orthorhombic VNaP2S6 (space group Fdd2) | r2SCAN meta-GGA | largest atomic moment 1.71 μB | magnetisation 0.10 T | lead of parallel spins over the best other order 1 meV per magnetic atom
orthorhombic Pd3Fe (space group Pmmn) | r2SCAN meta-GGA | largest atomic moment 3.54 μB | magnetisation 0.86 T | size of the spin polarisation at Fermi level 31 % | lead of parallel spins over the best other order 97.9 meV per magnetic atom; vs measured: Pd3Fe (Cu3Au type (L1_2), Pm-3m): saturation moment per atom = 0.975 μB; Pd3Fe (Cu3Au type, Pm-3m): ordered moment = 2.7 μB (for Fe)
LiCrTi2O6 (space group I41/amd) | r2SCAN meta-GGA | largest atomic moment 2.32 μB | magnetisation 0.00 T | lead of parallel spins over the best other order -4 meV per magnetic atom
monoclinic SnCrO4 (space group C2/m) | r²SCAN+U | largest atomic moment 1.81 μB | magnetisation 0.36 T | lead of parallel spins over the best other order 3 meV per magnetic atom
tetragonal MnNi2F6 (space group P42/mnm) | GGA-PBEsol | largest atomic moment 3.98 μB | magnetisation 0.00 T | lead of parallel spins over the best other order -118 meV per magnetic atom
rhombohedral ReFeSiO7 (space group R3) | r²SCAN+U | largest atomic moment 3.84 μB | magnetisation 0.00 T | lead of parallel spins over the best other order -6 meV per magnetic atom
orthorhombic Cm3Pd2Ga5Al4 (space group Amm2) | r2SCAN meta-GGA | largest atomic moment 7.02 μB | magnetisation 0.34 T | size of the spin polarisation at Fermi level 18 % | lead of parallel spins over the best other order -23 meV per magnetic atom
NaMn2HO2 (space group Cc) | r2SCAN meta-GGA | largest atomic moment 3.65 μB | magnetisation 0.00 T | lead of parallel spins over the best other order -243 meV per magnetic atom
hexagonal MnZr5Sb3 (space group P-62m) | r2SCAN meta-GGA | largest atomic moment 3.38 μB | magnetisation 0.00 T | size of the spin polarisation at Fermi level 0.0 %
Ti2VO5 (space group C2/c) | r²SCAN+U | largest atomic moment 2.01 μB | magnetisation 0.00 T | lead of parallel spins over the best other order -3 meV per magnetic atom
monoclinic Fe6O5Cl8 (space group Cm) | r²SCAN+U | largest atomic moment 3.89 μB | magnetisation 0.00 T | lead of parallel spins over the best other order -147.3 meV per magnetic atom
hexagonal Bi3CuSm3La2 (space group P63/mcm) | r2SCAN meta-GGA (remark: 4f moments left out; the magnetic order is undecided) | largest atomic moment 0.09 μB | magnetisation 0.04 T | size of the spin polarisation at Fermi level 3 % | lead of parallel spins over the best other order 2 meV per magnetic atom